When ordered Hf₀.₂Zr₀.₈Co (P4/mmm) is calculated with PBEsol (remark: doubtful: the average over energy may be far from the value at the Fermi level itself, and can even change the other way), the degree of spin polarisation around E_F is -1.82 %.
We ran PBEsol on Co₂PdNi (P3m1) and found that its degree of spin polarisation around E_F is -59.36 % and its largest atomic spin magnetic moment is 1.818 Bohr magnetons.
When the CaNiO₃ (100) surface (I4/mcm) (10.1 Å film) is calculated with r²SCAN, the degree of spin polarisation around E_F is 0.03 % and the largest atomic spin magnetic moment is 0.670 Bohr magnetons.
We ran r²SCAN on the (11-20) surface of LaFeO3 (R-3c) (5.4 Å film) (remark: doubtful) and found that its degree of spin polarisation around E_F is -54.96 %.